Calculated properties

Within GGA-PBEsol, Ti<sub>2</sub>Ta<sub>2</sub>NbVC<sub>6</sub> in Amm2, orthorhombic (-1.5% [001] uniaxial strain) is found to have a density of states N(E) averaged over approximately E<sub>F</sub> ± 0.4 eV of 0.379 states/eV per atom, an elastic strain energy of 4.627 meV/atom and an applied uniaxial stress (σ > 0 for tension) of -9.902 GPa.